Calculations on VFe<sub>2</sub>Pt<sub>2</sub> (C2/m) with PBEsol (remark: doubtful) yield a lattice constant a of 8.328 Å, a lattice constant b of 3.728 Å, a lattice constant c of 5.931 Å, a density of 13.97 g/cm³, a mean distance to the nearest neighbour of 2.610 Å and a β of the conventional cell of 134.5 °.
With optB88-vdW, we obtain for LiAgCu<sub>4</sub>Ga<sub>2</sub>S<sub>8</sub> (Amm2) a density of states within about 0.4 eV of the Fermi level of 0.637 states/eV per atom.
With r2SCAN, we obtain for Ag<sub>2</sub>MnGaSe<sub>4</sub> (Aem2) (remark: doubtful: it includes the strain energy of another functional's geometry) an energy of formation of -0.49 eV per atom.
Calculations on Ca<sub>2</sub>Co<sub>3</sub>As<sub>4</sub> (P4mm) with r2SCAN yield a lattice constant a of 4.033 Å, a lattice constant c of 9.579 Å, a density of 5.932 g/cm³ and a mean distance to the nearest neighbour of 2.485 Å.
With GAM, we obtain for Ag<sub>2</sub>TiN<sub>2</sub> (P-3m1) a density of states within about 0.2 eV of the Fermi level of 0.254 states/eV per atom, a shear modulus (Hill average) of 33.20 GPa, a Young's modulus (Hill average) of 90.24 GPa, an elastic constant C11 of 232.6 GPa, an elastic constant C12 of 73.22 GPa and an elastic constant C13 of 52.92 GPa.
With PBEsol, we obtain for In<sub>3</sub>Al<sub>2</sub>Sb<sub>3</sub>P<sub>2</sub> (C2/m) (remark: doubtful) a density of states within about 0.2 eV of the Fermi level of 0.351 states/eV per atom.
Calculations on Mn<sub>2</sub>Ga<sub>3</sub> (P4/m) (spins ferromagnetic) with PBEsol yield a net moment of 0.97 μB per atom.
Calculations on FeCo<sub>4</sub>In<sub>5</sub> (P4/mmm) with TM (remark: doubtful) yield a spin polarisation near the Fermi level of -14.03 %.
With rVV10, we obtain for C18H8N4O2 (C2/m) (at 1 GPa) (remark: doubtful) a mean electron mass of 1.26 electron masses.
With r²SCAN+rVV10, we obtain for Mo2SSe3 (Pmm2) a calculated band gap of 0.96 eV.
Calculations on WCo<sub>4</sub>Ti<sub>5</sub> (P4/mmm) with PBEsol yield a volume of 13.2 Å³ per atom.
With HSE12s, we obtain for LiMgAl<sub>4</sub> (F-43m) a calculated band gap of 0.00 eV.
Calculations on CsNaGeF6 (P312) with PBEsol+D3(BJ) yield a volume of 18.4 Å³ per atom.
Calculations on Ti<sub>6</sub>Sc<sub>2</sub>N (P-3m1) with PBEsol yield a bulk modulus of 103 GPa.
With PET-OMat-S (machine-learned potential), we obtain for Pb5MgSe3Te3 (P3m1) a volume of 31.1 Å³ per atom.
Calculations on CmPd3 (Pm-3m) (-1.5% uniaxial strain along [110]) with rVV10 yield a density of states within about 0.4 eV of the Fermi level of 0.533 states/eV per atom and a largest spin moment on one atom of 6.607 μB.
Calculations on CaPt<sub>2</sub>ZnGa (P4/nmm) with PET-OMat-S (machine-learned potential) yield an energy of formation of -0.81 eV per atom.
With PBEsol, we obtain for MgBeSi<sub>2</sub>As<sub>4</sub> (I-4) (-3% biaxial strain in the (001) plane, other dimensions held) (remark: doubtful) a mean electron mass of 0.38 electron masses.
With HSE06, we obtain for Ba<sub>5</sub>Se<sub>2</sub>S<sub>2</sub>Te (Immm) a calculated band gap of 2.63 eV.
Calculations on RhPtNiGa (F-43m) with r2SCAN yield a density of states within about 0.2 eV of the Fermi level of 0.980 states/eV per atom, a mean Fermi velocity of 2.066 10⁵ m/s, a spin polarisation near the Fermi level of -82.61 %, a largest spin moment on one atom of 0.875 μB and an orbital moment of the most magnetic element of 0.039 μB.
With DD-PBE0, we obtain for NaCoC4O4 (I-4m2) a calculated band gap of 6.11 eV.
Calculations on PtCu (Pm-3m) with EAM (force field) yield a volume of 12.5 Å³ per atom.
With r²SCAN+D3(BJ), we obtain for NbSCl<sub>2</sub> (C2) a volume of 23.2 Å³ per atom.
With r2SCAN, we obtain for Ba<sub>2</sub>Mg<sub>4</sub>CoPt (Amm2) (Amm2 order with 67% unlike pairs) a lattice constant a of 8.388 Å, a lattice constant b of 4.400 Å, a lattice constant c of 11.84 Å, a density of 4.757 g/cm³ and a mean distance to the nearest neighbour of 2.893 Å.
With r²SCAN+rVV10, we obtain for IrPt<sub>2</sub>PdSi<sub>4</sub> (Pm) (-1.6% uniaxial strain along [001]) a density of states within about 0.2 eV of the Fermi level of 0.215 states/eV per atom.
With r²SCAN+rVV10, we obtain for SnMoS<sub>4</sub> (P2/m) an energy of formation of -0.58 eV per atom.
Calculations on KHgPS<sub>4</sub> (I-4) with PBEsol yield a volume of 29.5 Å³ per atom.
With PBEsol, we obtain for Pd5Ni (P-62m) a bulk modulus of 202 GPa.
Calculations on MgCd<sub>2</sub>Te<sub>3</sub> (Imm2) with PBEsol yield a calculated band gap of 1.19 eV.
Calculations on Ta<sub>2</sub>Mn<sub>4</sub>FeIr (Pm) with HSE06 (remark: not the ground state) yield a density of states within about 0.2 eV of the Fermi level of 0.413 states/eV per atom, a spin polarisation near the Fermi level of -27.63 % and a largest spin moment on one atom of 3.620 μB.
With PBEsol, we obtain for Sc<sub>2</sub>MnMoO<sub>6</sub> (R3) (remark: doubtful) an energy of formation of -2.57 eV per atom.
Calculations on ordered Cd<sub>0.8</sub>Hg<sub>0.2</sub>S (R-3m) (on the lattice of Pb4HgS5) with PBEsol yield a density of states within about 0.2 eV of the Fermi level of 0.402 states/eV per atom.